{"formula": "MgNb2Ni3", "sg": "P4/mmm", "xc": "HISS", "calculated electronic band gap [eV]": 0.00}
{"formula": "HfZrMoPd", "sg": "P4mm", "xc": "HSE06 hybrid DFT", "calculated electronic band gap [eV]": 0.00}
{"formula": "BaMgAg2Zn", "sg": "Imm2", "xc": "HSE06 hybrid DFT", "calculated electronic band gap [eV]": 0.00}
{"formula": "Ga5P2As2Sb", "sg": "R3m", "case": "P = 6 GPa", "xc": "HSE06 hybrid DFT", "calculated electronic band gap [eV]": 0.79}
{"formula": "RuPtO4", "sg": "Cmmm", "xc": "HSEsol", "remark": "doubtful: the cells may be in different spin or electronic states, so their differences needn't come from the stated change", "calculated electronic band gap [eV]": 0.00}
{"formula": "Cu3Sc3SiSe8", "sg": "P-4", "case": "-3.6% (001) biaxial strain, out-of-plane dimension fixed", "xc": "r2SCAN meta-GGA", "calculated electronic band gap [eV]": 1.42}
{"formula": "CsAgPo", "sg": "P4/nmm", "xc": "PBEsol0", "calculated electronic band gap [eV]": 1.56}
{"formula": "Ga2AsSb", "sg": "Pmm2", "xc": "r2SCAN meta-GGA", "calculated electronic band gap [eV]": 0.15, "experimental value": "GaAs0.5Sb0.5 (alloy, F-43m): band gap 0.81 eV"}
{"formula": "GeBi4STe6", "sg": "P-3m1", "xc": "HSE06 hybrid DFT", "calculated electronic band gap [eV]": 0.77}
{"formula": "AgAlS2", "sg": "P3m1", "xc": "LMBJ", "calculated electronic band gap [eV]": 2.92, "experimental value": "AgAlS2 (chalcopyrite, I-42d): band gap 3.13 eV"}
{"formula": "Al2SSe2", "sg": "Cc", "case": "(010) plane strained biaxially by +1%", "xc": "HSE06 hybrid DFT", "calculated electronic band gap [eV]": 3.49}
{"formula": "PtSiS", "sg": "Pca21", "case": "P = 15 GPa", "xc": "DFT (PBEsol)", "calculated electronic band gap [eV]": 1.54}
{"formula": "Al3Sb2As", "sg": "Cm", "xc": "r2SCAN meta-GGA", "calculated electronic band gap [eV]": 1.00}
{"formula": "Hg2Zn3S5", "sg": "R3m", "case": "under uniaxial strain of +2% in the [11-20] direction, other dimensions fixed", "xc": "PBE0", "calculated electronic band gap [eV]": 2.18}
{"formula": "Ba2CaSrNb2O9", "sg": "P-3m1", "xc": "DD-RSH-CAM", "calculated electronic band gap [eV]": 5.75}
{"formula": "Mg4AuAg2", "sg": "R-3m", "xc": "HSE06 hybrid DFT", "calculated electronic band gap [eV]": 0.00}
{"formula": "HgCd4SSe4", "sg": "Imm2", "xc": "HSE06 hybrid DFT", "calculated electronic band gap [eV]": 1.23}
{"formula": "BeCd3S4", "sg": "P-43m", "xc": "r²SCAN+D4", "calculated electronic band gap [eV]": 2.21}
{"formula": "CaGe3S4", "sg": "Pm", "xc": "r²SCANh", "calculated electronic band gap [eV]": 1.11}
{"formula": "K2CdPbO4", "sg": "P2/m", "xc": "HSE06 hybrid DFT", "calculated electronic band gap [eV]": 2.24}
{"formula": "Ti3NbMoSi3", "sg": "P4mm", "xc": "HSE06 hybrid DFT", "calculated electronic band gap [eV]": 0.00}
{"formula": "RhPtNiAl3", "sg": "P3m1", "xc": "HSE06 hybrid DFT", "calculated electronic band gap [eV]": 0.00}
{"formula": "CdGa4Bi4Te", "sg": "R3m", "case": "(11-20) plane strained biaxially by +1.5%", "xc": "OFR2", "calculated electronic band gap [eV]": 0.00}
{"formula": "In4AlAs5", "sg": "Imm2", "xc": "B3LYP", "calculated electronic band gap [eV]": 0.91}